DFT results

| Formula | Space group | System | Functional | Remark | Result |
|---|---|---|---|---|---|
| zinc-blende InP | F-43m | As on In's site, neutral, 1e20 defects/cm³ | HSE06 (partly with r2SCAN force constants) + T-matrix and Boltzmann transport | the same calculation in r2SCAN missed its lab check; from a small supercell, whose images affect the defect strongly | lattice thermal conductivity at 300 K (with only the defect's mass change) 53.8 W/(m K); lattice thermal conductivity at 300 K (with only the defect's force-constant change) 19.4 W/(m K) |
| cubic boron monoarsenide | - | ruthenium atom occupying a boron lattice site (Ru<sub>B</sub>), charge state +1, free-carrier scattering neglected, defect concentration 1 × 10²⁰ cm⁻³ | PBEsol (partly with r2SCAN force constants) + T-matrix and Boltzmann transport | the same calculation in r2SCAN missed its lab check on dopants that give free carriers; from a small supercell, whose images affect the defect strongly | lattice thermal conductivity at 300 K (free paths limited by boundaries to 20 nm) 18.4 W/(m K); lattice thermal conductivity at 300 K (free paths limited by boundaries to 100 nm) 48.6 W/(m K); lattice thermal conductivity at 300 K (free paths limited by boundaries to 1000 nm) 91.8 W/(m K) |
| zinc-blende Ge<sub>0.5</sub>Si<sub>0.5</sub> | No. 216 | lanthanum atom occupying a germanium lattice site (La<sub>Ge</sub>), ordered structure, charge state -1, off-center La resembling an interstitial–vacancy pair, free-carrier scattering neglected | HSE06 (partly with r2SCAN force constants) + T-matrix and Boltzmann transport | the same calculation in r2SCAN missed its lab check on dopants that give free carriers; from a small supercell, whose images affect the defect strongly; the real, disordered material conducts heat much less well; rough, as an atom is too loosely held to be harmonic | lattice thermal conductivity at 300 K (1e17 defects/cm³) 129 W/(m K); lattice thermal conductivity at 300 K (1e18 defects/cm³) 111 W/(m K); lattice thermal conductivity at 300 K (1e19 defects/cm³) 63.7 W/(m K); lattice thermal conductivity at 300 K (1e20 defects/cm³) 22.3 W/(m K) |
| 4H-carborundum | - | antimony atom occupying a carbon lattice site (Sb<sub>C</sub>), polytype 4H, site C_h, q = +1, carrier scattering excluded, direction-averaged | r2SCAN + T-matrix and Boltzmann transport | this method missed its lab check on dopants that give free carriers; the defect's scattering is probably a little low | lattice thermal conductivity at 300 K (1e17 defects/cm³) 422 W/(m K); lattice thermal conductivity at 300 K (1e18 defects/cm³) 388 W/(m K); lattice thermal conductivity at 300 K (1e19 defects/cm³) 296 W/(m K); lattice thermal conductivity at 300 K (1e20 defects/cm³) 146 W/(m K) |
| zinc-blende aluminum monophosphide | No. 216 | hydrogen atom occupying a phosphorus lattice site (H<sub>P</sub>), off-centre H configuration with q = +2, phonon–electron scattering omitted | r2SCAN + T-matrix and Boltzmann transport | this method missed its lab check on dopants that give free carriers; the defect's scattering is probably a little low | lattice thermal conductivity at 300 K (1e17 defects/cm³) 105 W/(m K); lattice thermal conductivity at 300 K (1e18 defects/cm³) 103 W/(m K); lattice thermal conductivity at 300 K (1e19 defects/cm³) 85.5 W/(m K); lattice thermal conductivity at 300 K (1e20 defects/cm³) 40.8 W/(m K); lattice thermal conductivity at 300 K (1e21 defects/cm³) 13.4 W/(m K) |
| Si (elemental silicon) | - | substitutional cobalt impurity (Co<sub>Si</sub>), uncharged, spin magnetic moment 1 μ<sub>B</sub> | PBEsol (partly with r2SCAN force constants) + T-matrix and Boltzmann transport | the same calculation in r2SCAN missed its lab check; leaves out scattering by the defect's spin or reorientation; rough, as it's largely extrapolated to long waves; rough, as its electronic state depends on the k-points | lattice thermal conductivity at 300 K (1e21 defects/cm³) 11.5 W/(m K) |
| cubic diamond (carbon) | - | substitutional iron impurity (Fe<sub>C</sub>), uncharged | HSE06 (partly with r2SCAN force constants) + T-matrix and Boltzmann transport | the same calculation in r2SCAN missed its lab check; from a small supercell, whose images affect the defect strongly | lattice thermal conductivity at 300 K (1e17 defects/cm³) 2590 W/(m K); lattice thermal conductivity at 300 K (1e18 defects/cm³) 2420 W/(m K); lattice thermal conductivity at 300 K (1e19 defects/cm³) 1720 W/(m K); lattice thermal conductivity at 300 K (1e20 defects/cm³) 691 W/(m K) |
| wurtzite AlN | P63mc | Y on Al's site, neutral, 1e20 defects/cm³, averaged over directions | PBEsol (partly with r2SCAN force constants) + T-matrix and Boltzmann transport | the same calculation in r2SCAN missed its lab check | lattice thermal conductivity at 300 K (free paths limited by boundaries to 20 nm) 28.1 W/(m K); lattice thermal conductivity at 300 K (free paths limited by boundaries to 100 nm) 56.5 W/(m K); lattice thermal conductivity at 300 K (free paths limited by boundaries to 1000 nm) 84.8 W/(m K) |
| sapphire (aluminum(III) oxide) | - | manganese atom occupying an aluminum lattice site (Mn<sub>Al</sub>), orientation-averaged, defect charge +1, spin moment 3 μ<sub>B</sub>, concentration 1·10²⁰ cm⁻³, neglecting scattering by free electrons and holes | HSE06 (partly with r2SCAN force constants) + T-matrix and Boltzmann transport | the same calculation in r2SCAN missed its lab check on dopants that give free carriers; leaves out scattering by the defect's spin or reorientation | lattice thermal conductivity at 300 K (with only the defect's mass change) 34.7 W/(m K) |
| bixbyite diindium trioxide | No. 206 | zinc atom occupying an indium lattice site (Zn<sub>In</sub>), In site with C2 symmetry, charge state -1, free-carrier scattering neglected | HSE06 (partly with r2SCAN force constants) + T-matrix and Boltzmann transport | the same calculation in r2SCAN missed its lab check on dopants that give free carriers; the defect's scattering is probably a little low | lattice thermal conductivity at 300 K (1e17 defects/cm³) 12.8 W/(m K); lattice thermal conductivity at 300 K (1e18 defects/cm³) 12.8 W/(m K); lattice thermal conductivity at 300 K (1e19 defects/cm³) 12.7 W/(m K); lattice thermal conductivity at 300 K (1e20 defects/cm³) 12.3 W/(m K); lattice thermal conductivity at 300 K (1e21 defects/cm³) 9.82 W/(m K) |
| GaAs (gallium monoarsenide) | - | silver atom occupying a gallium lattice site (Ag<sub>Ga</sub>), charge state -2, free-carrier scattering neglected, defect concentration 1 × 10²⁰ cm⁻³ | HSE06 (partly with r2SCAN force constants) + T-matrix and Boltzmann transport | the same calculation in r2SCAN missed its lab check on dopants that give free carriers; the defect's scattering is probably a little low | lattice thermal conductivity at 300 K (with only the defect's force-constant change) 28.4 W/(m K) |
| baddeleyite-type hafnium(IV) oxide | - | hydrogen interstitial defect (H<sub>i</sub>), charge state -1, free-carrier scattering neglected, defect concentration 1×10²⁰ cm⁻³, lattice parameters a < b < c | r2SCAN + T-matrix and Boltzmann transport | this method missed its lab check on dopants that give free carriers; the defect's scattering is probably a little low; the host's anharmonic force constants fit less well than usual | lattice thermal conductivity at 300 K (along a) 11.6 W/(m K); lattice thermal conductivity at 300 K (along b) 12.9 W/(m K); lattice thermal conductivity at 300 K (perpendicular to a and b) 9.90 W/(m K) |